{"formula": "the gas-phase reaction TaF2Cl3 → TaF2Cl2 + Cl", "xc": "PBE0-D3(BJ)", "bond dissociation enthalpy at 298 K [kJ mol⁻¹]": 386.6, "entropy of reaction at 298 K and 1 bar [J/(mol K)]": 152}
{"formula": "borosilicate glass (Si30B8O72 model, Si:B = 15:4)", "case": "reaction B-O + HF → B-F + H-O of one molecule with one B-O bond, for cleavage of one typical 1.36 Å bond between the B under attack (bound to 3 O) and the departing O (bound to 1 B and 1 Si, bond angle 143°)", "xc": "r2SCAN+rVV10", "remark": "this method missed its lab check on reaction energies; the glass is a bond-switching model", "overall reaction energy from the free gas molecule and guest-free glass to the product (negative if downhill) [eV]": -0.35}
{"formula": "CH3C(C)N(ads) → CH3CC(ads) + N(ads) on NiAl(110) with mixed Al/Ni termination", "xc": "r2SCAN+rVV10//rev-vdW-DF2", "remark": "the same calculation in rev-vdW-DF2 missed its lab check", "activation energy from the adsorbed reactant [eV]": 1.27}
{"formula": "gaseous ReO3Br", "xc": "PBE0-D3(BJ)", "magnitude of the dipole moment [D]": 2.16, "E(HOMO) [eV]": -9.78, "computed E_LUMO − E_HOMO [eV]": 6.45, "ZPE [kJ mol⁻¹]": 28.7, "standard molar entropy at 298 K [J/(mol K)]": 333, "harmonic wavenumber of the most intense infrared absorption [cm^-1]": 1029}
{"formula": "loss of one H atom from adsorbed CH2NH2 to the surface, forming CHNH2* and H*, on Si-terminated MoSi2(112) in the tetragonal phase", "xc": "rev-vdW-DF2", "length of the breaking C-H bond in the transition state [Å]": 1.61, "modulus of the imaginary harmonic frequency of the transition structure on a rigid slab [cm^-1]": 839, "Q_ads^TS (Bader, net) [e]": -1.17, "ΔE_ZPE‡ for the forward reaction [eV]": -0.16}
{"formula": "planar-constrained hexagonal h-AlN with 4.17% of the cations replaced by Mg and 4.17% by Zr", "case": "zero stress, one Al44Mg2Zr2N48 special quasirandom structure (SQS)", "xc": "r2SCAN+rVV10", "remark": "the same calculation in HSE06 missed its lab check", "computed energy band gap (counting any defect levels) [eV]": 3.14}
{"formula": "electron-induced heterolytic cleavage GeOI → GeO⁺ + I⁻ in the gas phase", "xc": "r2SCAN-D4//ωB97X-D3(BJ)", "remark": "not checked against measurements", "E_th (thermochemical, 0 K) [eV]": 8.52}
{"formula": "titanium trialuminide", "sg": "I4/mmm, no. 139", "case": "vacancy-mediated migration of lithium, Al-site substitutional–vacancy pair, vacancy also on the Al site", "xc": "DFT (r2SCAN)", "Bader charge on Li at the saddle point [e]": 0.83, "μ(Li) at the transition state [Bohr magnetons]": 0.0, "relaxation volume ΔV_rel at the transition state [Å3]": 0.5, "minimum Li-Al distance at the transition state [Å]": 2.63, "minimum Li-Ti distance at the transition state [Å]": 2.87}